Within PET-OMAD-S (machine-learned potential), Hf2Rh3Zn3 (P4mm) (+0.5% biaxial strain in the (001) plane) is found to have a strain energy E_s of 0.475 meV atom⁻¹ and an average in-plane stress (tensile positive) of 0.993 GPa.
Within r2SCAN+rVV10, GeSb2S4 (R3m) (remark: doubtful: it includes the strain energy of another functional's geometry) is found to have a formation energy of -0.25 eV atom⁻¹.
Within rVV10, Sc2Ge2Te5 (P-3m1) is found to have a V/N of 29.8 Å³/atom.
HfO2 (C2/m) was studied in GLLB-SC, where its CBM effective mass equals 2.37 m₀.
CuGeO2 (Cmc21) was studied in PBEsol (remark: doubtful: it relaxed to a cell whose proportions differ from the given one's by over 8%), where its formation energy equals -0.79 eV atom⁻¹.
Within HSE06, Sr3AsSb (Pm-3m) is found to have a calculated direct gap E_g,dir of 0.786 eV.
Within PBEsol, ordered In0.5Al0.5Sb (P3m1) (+2% uniaxial strain along [11-20], other dimensions held) is found to have a strain energy E_s of 3.171 meV atom⁻¹ and a uniaxial stress (tension positive) of 1.573 GPa.
SnTaRu2 (Fm-3m) (on the lattice of Ru2FeSn) was studied in MACE-MPA-0 (machine-learned potential), where its K_0 equals 272 GPa.
ordered Sn0.125Si0.375Ge0.5 (P-43m) was studied in PBE, where its calculated direct gap E_g,dir equals 0.270 eV.
Within RPBE, ordered Ba0.5Sr0.5Hf0.5Zr0.5O3 (P2/m) (at 8 GPa) is found to have a V/N of 14.2 Å³/atom.
SrEuNF (R3m) was studied in PBEsol, where its formation energy equals -2.02 eV atom⁻¹.
WTaC2 (R-3m) was studied in revPBE, where its electronic density of states near the Fermi level (within about 0.2 eV) equals 0.388 states/eV per atom and its Fermi-surface average of v_F equals 7.297 10⁵ m/s.